First-principles data

Crystal & Symmetry & System & measured & Theory & Remark & Surface energy γ [J m-2] \\
\hline
CoPt$_2$Ni(110) & Pmmm & 8.6 Å film & - & EAM (force field) & - & 2.4 \\
HfMoN$_2$(11$\bar{2}$0) & P$\bar{6}$m2 & 8.9 Å film & - & DFT-PBEsol & - & 1.7 \\
NaMo$_3$Se$_3$(0001) & P6$_3$/m & 4.5 Å film & - & vdW-DF-cx & doubtful: it includes the strain energy of another functional's geometry & 1.2 \\
wurtzite GaAs(11$\bar{2}$0) & P6$_3$mc & 12.2 Å film & GaAs (zinc-blende, F-43m): surface energy = 0.86 J/m² ((110) face) & DFT (LDA) & doubtful: it includes the strain energy of another functional's geometry & 0.7 \\
D022 VPd3 & I4/mmm & (100) surface, 7.6 Å film & - & WC & doubtful & 2.3 \\
tetragonal CrB(110) & - & 4.1 Å film & - & r2SCAN+rVV10 & doubtful: it includes the strain energy of another functional's geometry & 3.3 \\
WMo(100) & Cmmm & 6.3 Å film & - & SevenNet-0 (machine-learned potential) & - & 4.2 \\
L12 Ni3Pd & Pm-3m & (111) surface, 8.4 Å film & - & MACE-MPA-0 (machine-learned potential) & - & 1.9 \\
Fe$_2$Co(110) & Cmme & 3.5 Å film & - & PET-OMat-S (machine-learned potential) & - & 2.5 \\
NbO2 & I41/a & (110) surface, 3.4 Å film & - & DFT-PBE & - & 1.1 \\
zinc-blende CuCl & F-43m & (110) surface, 5.6 Å film & - & r2SCAN+D3(BJ) & doubtful: it includes the strain energy of another functional's geometry & 0.2 \\
ZrTiSi$_4$(010) & Amm2 & 5.4 Å film & - & DFT-PBEsol & - & 2.2 \\